Task: estimate the hybrid DFT (HSE06) result for CuPt15Se16 in Fmmm, no. 69.
Answer: calculated band-gap energy 0.74 eV

Task: estimate the optB86b-vdW result for SbTe2 in C2/m, no. 12.
Answer: calculated band-gap energy 0.06 eV

Q: What does r2SCAN+rVV10 give for beta-BrHfN?
A: The calculated band-gap energy is 2.11 eV.

Task: estimate the G0W0 with spin-orbit coupling result for Mg2HgSe3 in Cc.
Answer: calculated band-gap energy 2.60 eV

As measured, Te3Zr (P21/m) has a band gap of 0 eV (monoclinic, a metal, no gap).
Q: What does r2SCAN+D4 give for Te3Zr in P2_1/m, no. 11?
A: The calculated band-gap energy is 0.00 eV.

Task: estimate the hybrid DFT (HSE06) result for C2PtRb2 in P-3m1, no. 164.
Answer: calculated band-gap energy 1.81 eV

Task: estimate the hybrid DFT (HSE06) result for B2C2Mg in Ibam, no. 72.
Answer: calculated band-gap energy 1.29 eV

Task: estimate the r2SCANh result for ScO2 in C2/m.
Answer: calculated band-gap energy 4.89 eV